DFT results

According to DFT-PBEsol, a (100) slab of diiron boride (Fe2B) [I4/mcm] (7.5 Å film) has a work function φ of 3.76 eV. When Fe2B (I4/mcm) is measured, the work function is 3.3 eV.
At the DFT (LDA) level, Y substituting for Mo in MoIr3 [P63/mmc] (1 in 6) shows a mean density of states in a window of roughly ±0.4 eV centred on EF of 0.561 states/eV per atom.
According to DFT-PBEsol, a (100) slab of RuGdSi [P4/nmm] (10.4 Å film) has a work function φ of 3.69 eV.
According to DFT-PBEsol, Ge-site C (C(Ge)) (site 6 of 8) in Ge4Si3 [Cm] (1 in 24) has a computed largest energy gap near the Fermi level of 0.416 eV and a computed gap between the highest occupied and lowest unoccupied levels of 0.416 eV.
At the PBEsol+D3 level, a (001) slab of mercuric selenide (HgSe) [Pmmn] (12.8 Å film) (remark: doubtful: it includes the strain energy of another functional's geometry) shows a surface energy of 0.42 J m⁻².
At the MS0 level, HfBaAs2 [C2/m] shows a mean density of states in a window of roughly ±0.4 eV centred on EF of 0.160 states/eV per atom.
According to DFT (r2SCAN), Ir-site Fe (Fe(Ir)) in Al4CoIr2La [R-3m] (1 in 8) has an a-axis lattice constant of 4.156 Å, a c-axis lattice parameter of 26.95 Å, an average distance from the impurity site to the 7 nearest atoms of 2.457 Å and a ΔV/V (per-atom volumes) of -0.746 %.
At the DFT-PBEsol level, a neutral O interstitial in Ta3Bi2S6 [P63/mcm] (44-atom cell) shows a mean density of states in a window of roughly ±0.4 eV centred on EF of 0.363 states/eV per atom.
At the hybrid DFT (HSE06) level, a (110) slab of Heusler InAg2Y (7.3 Å film) shows a mean density of states in a window of roughly ±0.2 eV centred on EF of 0.470 states/eV per atom.
At the DFT-PBEsol level, Ga3Al2PAs4 [Cm] shows a longitudinal wave velocity of the polycrystalline aggregate of 5.429 km s⁻¹, a polycrystalline shear wave velocity of 3.119 km s⁻¹ and a Debye temperature ΘD from the average sound velocity of 366.9 K.
At the DFT (r2SCAN) level, O-site P (P(O)) (site 2 of 4) in UI2O8 [P2_1/c] (1 in 32) shows an energy of substitution of 6.30 eV.
According to r²SCAN+D3(BJ), Rb-site Cs (Cs(Rb)) in Tl2LaRbBr6 [R3] (1 in 4) has an energy of substitution of -0.04 eV.
At the rev-vdW-DF2 level, a neutral Rh vacancy defect (Vac(Rh)) (site 1 of 3) in AlRh4La2Ge3 [P-4m2] (30-atom cell) shows a mean density of states in a window of roughly ±0.4 eV centred on EF of 0.633 states/eV per atom.
At the DFT-PBEsol level, W-site Nb (Nb(W)) in WCo2Si2 [I4/mmm] (1 in 5) shows an energy of substitution of -2.08 eV.
According to hybrid DFT (HSE06), a (001) slab of CrSc2C2 [C2/m] (16.5 Å film) has a mean density of states in a window of roughly ±0.2 eV centred on EF of 0.412 states/eV per atom.
At the SevenNet-l3i5 (machine-learned potential) level, a neutral Li interstitial in YF3 [P-3c1] (24-atom cell, F-rich) shows a formation energy E_f of 1.01 eV.
At the N12 level, a (110)-oriented film of CuAg3 (about 8 Å thick ({100} on the underlying cubic axes), with Au for the outermost Ag) shows a computed Eg of 0.00 eV.
At the vdW-DF2 level, Se-site I (I(Se)) (next to 3 Sn) in a sheet of Sn3TeSe8 (1 in 24) shows a work function φ of 5.76 eV.
At the DFT (LDA) level, a (001) slab of InHBr [C2/m] (17.9 Å film) shows an ionization potential of 5.36 eV.
At the HSEsol level, Lu-site Ta (Ta(Lu)) in Co2LuGe2 [I4/mmm] (1 in 5) shows a mean density of states in a window of roughly ±0.4 eV centred on EF of 0.265 states/eV per atom.
According to hybrid DFT (HSE06), Ca3PBr3 [Pm-3m] has an a-axis lattice constant of 5.883 Å, a crystallographic density Dx of 3.188 g cm⁻³, a ⟨dNN⟩ of 2.942 Å and an average distance from Br to its 4 nearest neighbors of 2.942 Å.
According to DFT (r2SCAN), a neutral N vacancy defect (Vac(N)) (site 3 of 3) in ordered Hf0.25Ti1.75N [Imm2] (36-atom cell) has a mean density of states in a window of roughly ±0.4 eV centred on EF of 0.519 states/eV per atom.
According to PET-OMat-S (machine-learned potential), Cu substituting for Pt in MnPt2Ag [P2/m] (1 in 16) has an energy of substitution of 0.51 eV.
At the DFT (r2SCAN) level, a (11-20) slab of Zn2Mg2BaGe2 [R-3m] (6.7 Å film) shows a computed Eg of 0.00 eV.
According to r²SCAN+D3(BJ), a (10-10) slab of W6Ta [R-3] (10.3 Å film) has a work function φ of 4.57 eV.
According to rVV10, a two-dimensional (2D) nanosheet of HfAg2Cl6 [P-31m] (1 layer) has an energy of cleavage of 0.23 J m⁻².
According to hybrid DFT (HSE06), a (11-20) slab of Cu4ScP2 [R-3m] (9.8 Å film) has a computed Eg of 0.00 eV.
According to hybrid DFT (HSE06), a (11-20) slab of GaMg3 [P-6m2] (7.9 Å film) has a work function φ of 3.56 eV.
At the r²SCAN+SOC level, Mg substituting for In in LaPdIn4Ga2 [P4/mmm] (1 in 16) shows a mean density of states in a window of roughly ±0.4 eV centred on EF of 0.285 states/eV per atom.
At the DFT (r2SCAN) level, a (100) slab of TiZrN [Pmn2_1] (6.3 Å film) shows a mean density of states in a window of roughly ±0.2 eV centred on EF of 0.919 states/eV per atom.
According to r²SCAN+D3(BJ), Te-site Sb (Sb(Te)) in ordered W0.25Mo0.75Se1.5Te0.5 [P-6m2] (1 in 6) has an a-axis lattice constant of 3.341 Å, a c-axis lattice parameter of 26.72 Å, an average distance from the impurity site to the 3 nearest atoms of 2.773 Å and a ΔV/V (per-atom volumes) of -0.483 %.
According to hybrid DFT (HSE06), Eu-site Lu (Lu(Eu)) (site 2 of 2) in europium thiosilicate (Eu2SiS4) [P2_1/m] (25% Lu) (remark: doubtful) has a net spin magnetic moment per cell of 21 Bohr magnetons and a max. atomic spin moment ms of 6.713 Bohr magnetons.